Calculated properties

r2SCAN predicts that La4AlInO (I4mm) has a S-wave velocity of the polycrystalline material of 2.088 km/s and a Debye characteristic temperature from elastic data of 223.9 K.
HSEsol+SOC predicts that the (010) surface of hafnium oxide HfO₂ (Pbcn) (11.4 Å slab) has a computed smallest direct gap of 5.654 eV. In experiments on bulk HfO2 (phase not stated), the smallest direct gap is 5.9 eV.
SevenNet-0 (machine-learned potential) predicts that the yttrium scandium aluminum nitride YSc₂Al₂N₅ (C2/m) has a bulk elastic modulus of 207 GPa.
PBEsol predicts that neutral Va(Ca) (site 5 of 5) in calcium manganese phosphide Ca₅MnP₄ (Cm) (30 atoms/cell) (remark: not the ground state) has a total spin magnetic moment of the cell of 13 μB and a largest local spin magnetic moment μ_spin of 3.705 μB.
PET-OMat-S (machine-learned potential) predicts that the molybdenum cobalt nickel silicide Mo₃Co₂NiSi₃ (P3m1) has a bulk elastic modulus of 179 GPa.
LDA predicts that neutral Va(O) (site 1 of 2) in NaMgSO₄F (C2/c) (32-atom simulation cell, with respect to the elemental phases) has a defect formation energy of 3.6 eV.
PBEsol gives N(O) (2-fold site) in nickel vanadium oxide Ni₂V₂O₇ (C2/m) (1 in every 21 substituted) a total spin magnetic moment of the cell of 11 μB and a largest local spin magnetic moment μ_spin of 1.472 μB.
r²SCAN+D4 gives neutral Nᵢ in BaLaNO (Pca2₁) (32 atoms/cell) a total spin magnetic moment of the cell of 1 μB and a largest local spin magnetic moment μ_spin of 0.194 μB.
r²SCAN-L gives neutral Va(Ti) in magnesium hafnium titanium carbide MgHfTi₂C (P4/mmm) (30-atom simulation cell, with respect to the elemental phases) (remark: doubtful: it includes the strain energy of another functional's geometry) a defect formation energy of 3.3 eV.
HSE06 gives Mg₄In₂AsPN₈ (Pm) (remark: doubtful: it includes the strain energy of another functional's geometry) an enthalpy of mixing ΔH_mix from the Pmn21 end members Mg₂InPN₄ and Mg₂InAsN₄ of 4.468 meV/atom.
HSE06 gives the strontium calcium selenide SrCa₅Se₆ (C2/m) a computed band gap of 3.0 eV.
PBEsol+SOC gives the (001) surface of TmAu2 (I4/mmm) (9.0 Å film) an electronic DOS in a window of about ±0.2 eV centered on the Fermi energy of 3.157 states/eV per atom, a largest local spin magnetic moment μ_spin of 1.170 μB and a maximum magnitude of the site-projected orbital moment of 2.181 μB.
LDA gives the (112̄0) surface of calcium magnesium phosphide CaMg₅P₄ (P3̄m1) (8.4 Å slab) (remark: doubtful: it includes the strain energy of another functional's geometry) a surface energy of 1.0 J m-2.
PBEsol predicts that Hf(Nb) in barium strontium niobium oxide Ba₃SrNb₂O₉ (P3̄m1) (1 in every 4 substituted) has a total spin magnetic moment of the cell of 0.926 μB and a largest local spin magnetic moment μ_spin of 0.245 μB.
PBEsol gives Sr₂ScO₃Cl (P4/nmm) a formation energy of -3.1 eV atom⁻¹.
PBEsol gives Zn substituting for Ge in inverse Heusler Mn2CoGe (F-43m) (1 in 8) (remark: doubtful) an electronic DOS in a window of about ±0.4 eV centered on the Fermi energy of 0.770 states/eV per atom, a spin polarization P close to the Fermi level of 55.34 %, a total spin magnetic moment of the cell of 22.01 μB and a largest local spin magnetic moment μ_spin of 2.626 μB.
PET-OMAD-S (machine-learned potential) gives ordered Rb₀.₆Li₀.₄I (Immm) (remark: without LO-TO splitting) a highest-frequency Γ mode without LO–TO splitting of 301 cm^-1.
GAM gives neutral Moᵢ in MoPO₄ (Cmcm) (48 atoms/cell) (remark: not the ground state; doubtful) a total spin magnetic moment of the cell of 18 μB and a largest local spin magnetic moment μ_spin of 2.620 μB.
PBEsol gives Co2PtNi2 (C2/m) a bulk elastic modulus of 241 GPa.
AM05 predicts that Co substituting for Fe in Zr2Nb3Fe (R-3m) (1 in 4) (remark: doubtful: it includes the strain energy of another functional's geometry) has an energy of substitution of 0.0 eV.
PBEsol+DMFT predicts that an ultrathin sheet of copper chromium selenide Cu₂CrSe₄ (P4̄2m) (layer count 1) has a computed band gap of 0.0 eV.
LDA predicts that neutral Va(Mn) in cesium thallium manganese chloride Cs₂TlMnCl₆ (Fm3̄m) (40-atom simulation cell, with respect to the elemental phases) (remark: doubtful: it includes the strain energy of another functional's geometry) has a defect formation energy of 3.9 eV.
HSE06 gives a (010)-oriented ordered InAs₀.₄Sb₀.₆ surface (Cm) (9.0 Å slab) a computed band gap of 1.3 eV. When bulk InAs0.4Sb0.6 (alloy, F-43m) is measured, the optical gap is 0.1 eV (298 K, approximate composition of gap minimum; may be raised by Moss-Burstein shift, optical absorption).
r²SCAN+rVV10 predicts that neutral Va(N) (next to 2 Al, 1 In and 3 Sc) in scandium indium aluminum nitride Sc₄InAlN₆ (Pm) (24-atom simulation cell, with respect to the elemental phases) (remark: doubtful: it includes the strain energy of another functional's geometry) has a defect formation energy of 3.6 eV.